FrScTe2 (P63/mmc) by AM05+SOC -> hole conductivity effective mass (directional harmonic mean) 0.291 m_e
KHf2N3 (P-3m1) by DFT (LDA) -> hole conductivity effective mass (directional harmonic mean) 0.434 m_e
SiZr2TiO8 (Cmm2) by vdW-DF-cx -> hole conductivity effective mass (directional harmonic mean) 2.231 m_e
LiAg2AlF6 (Fm-3m) by DFT (r2SCAN) (remark: doubtful) -> hole conductivity effective mass (directional harmonic mean) 2.678 m_e
LaYCN2O2 (P3m1) by DFT-PBEsol (remark: doubtful) -> hole conductivity effective mass (directional harmonic mean) 1.863 m_e
MgPb2SnTe4 (P2/m) by hybrid DFT (HSE06) -> hole conductivity effective mass (directional harmonic mean) 0.071 m_e
SnSiO4 (P2/c) by r2SCAN+rVV10 (remark: doubtful) -> hole conductivity effective mass (directional harmonic mean) 1.978 m_e
RbKBr2F2 (Cmcm) by DFT-PBEsol (remark: doubtful) -> hole conductivity effective mass (directional harmonic mean) 1.893 m_e